Calculated properties

Calculations on an orthorhombic NbCo5(100) slab in #65 (film thickness 3.6 Å) with GGA-PBEsol yield a magnetic moment of 0.98 μB per atom.